{"formula": "reaction Ti(cyclo[CCHCHCHCH])(CH3)2(Cp)* → Ti(CH3)2(Cp)* + cyclo[CCHCHCHCH]* on Si/Ti-terminated Ti5Si3(0001)", "xc": "rev-vdW-DF2", "remark": "the program warned about an electronic state", "d(Ti–C) at the transition state for the bond being cleaved [angstrom]": 3.16, "modulus of the imaginary harmonic frequency of the transition structure on a rigid slab [cm-1]": 50, "transition-state net Bader charge of the adsorbate [e]": -0.98, "zero-point energy contribution to the forward activation barrier [eV]": -0.02}